First-principles data

P42/nmc-phase Hf0.25Zr0.75O2 whose cation sites are 12.5% Y and whose O sites are 3.12% vacant, the vacancies compensating the dopant, fully relaxed Zr21Hf7Y4O62 supercell, one special quasi-random structure by DFT (LDA) (remark: the same calculation in r2SCAN+rVV10 missed its lab check; a more distorted form of the stress-free polar phase is lower) -> energy difference from the polar Pca2_1 phase, E − E(Pca2_1) -62.2 meV per formula unit
monoclinic ZrO2, space group P21/c, with Mg on 6.25% and Nb on 12.5% of cation sites, fully relaxed Zr26Nb4Mg2O64 supercell, one special quasi-random structure by DFT-r2SCAN (remark: not checked against measurements) -> energy difference from the polar Pca2_1 phase, E − E(Pca2_1) -60.2 meV per formula unit
antipolar Pbca Hf0.5Zr0.5O2 co-doped with 3.12% Al on the cation sublattice and 1.56% H on the anion sublattice, fully relaxed Zr16Hf15AlO63H supercell, one special quasi-random structure by DFT-r2SCAN (remark: not checked against measurements) -> energy difference from the polar Pca2_1 phase, E − E(Pca2_1) -5.1 meV per formula unit
tetragonal P42/nmc ZrO2 co-doped with Gd on 12.5% of cation sites and F on 6.25% of anion sites, fully relaxed Zr28Gd4O60F4 supercell, one special quasi-random structure by DFT (LDA) (remark: the same calculation in r2SCAN+rVV10 missed its lab check) -> energy difference from the polar Pca2_1 phase, E − E(Pca2_1) -6.7 meV per formula unit
t-phase ZrO2 (space group P42/nmc) with 6.25 cation% Ca and 12.5 cation% Nb, fully relaxed Zr26Nb4Ca2O64 supercell, one special quasi-random structure by DFT-PBEsol (remark: the same calculation in r2SCAN+rVV10 missed its lab check) -> energy difference from the polar Pca2_1 phase, E − E(Pca2_1) 17.1 meV per formula unit
monoclinic (P21/c) ZrO2 with Mg on 3.12% of the cation sites, compensating vacancies on 1.56% of the O sites and uncompensated vacancies on 1.56% of the O sites, stress-free, one quasi-random Zr31MgO62 cell by HSE06 on r2SCAN+rVV10 geometries (remark: not checked against measurements) -> energy difference from the polar Pca2_1 phase, E − E(Pca2_1) -55.5 meV per formula unit
monoclinic (P21/c) Hf0.5Zr0.5O2 with Tb on 12.5% of the cation sites and compensating vacancies on 3.12% of the O sites, stress-free, one quasi-random Hf14Zr14Tb4O62 cell by HSE06 on r2SCAN+rVV10 geometries (remark: not checked against measurements) -> energy difference from the polar Pca2_1 phase, E − E(Pca2_1) -37.4 meV per formula unit
antipolar orthorhombic (Pbca) ZrO2 with Mg on 3.12% of the cation sites, compensating vacancies on 1.56% of the O sites and uncompensated vacancies on 3.12% of the O sites, stress-free, one quasi-random Zr31MgO61 cell by r2SCAN+rVV10 (remark: not checked against measurements) -> energy difference from the polar Pca2_1 phase, E − E(Pca2_1) -10.3 meV per formula unit
tetragonal (P42/nmc) ZrO2 with N on 3.12% and F on 3.12% of the anion sites, Zr32O60N2F2 supercell, cell shape and volume relaxed to zero stress by DFT-PBEsol (remark: the same calculation in r2SCAN+rVV10 missed its lab check) -> energy difference from the polar Pca2_1 phase, E − E(Pca2_1) 31.9 meV per formula unit
monoclinic Hf0.5Zr0.5O2, space group P21/c, with Y on 6.25% and W on 3.12% of cation sites, fully relaxed Zr15Hf14Y2WO64 supercell, one special quasi-random structure by HSE06 on r2SCAN+rVV10 geometries (remark: not checked against measurements) -> energy difference from the polar Pca2_1 phase, E − E(Pca2_1) -56.4 meV per formula unit
tetragonal (P42/nmc) HfO2 with Ca on 3.12% of the cation sites, compensating vacancies on 1.56% of the O sites and uncompensated vacancies on 3.12% of the O sites, stress-free, one quasi-random Hf31CaO61 cell by DFT-r2SCAN (remark: the same calculation in r2SCAN+rVV10 missed its lab check; the tetragonal cell is distorted, and is tetragonal only on average) -> energy difference from the polar Pca2_1 phase, E − E(Pca2_1) 48.6 meV per formula unit
antipolar Pbca HfO2 co-doped with 6.25% La on the cation sublattice and 3.12% H on the anion sublattice, fully relaxed Hf30La2O62H2 supercell, one special quasi-random structure by HSE06 on r2SCAN+rVV10 geometries (remark: not checked against measurements) -> energy difference from the polar Pca2_1 phase, E − E(Pca2_1) -6.7 meV per formula unit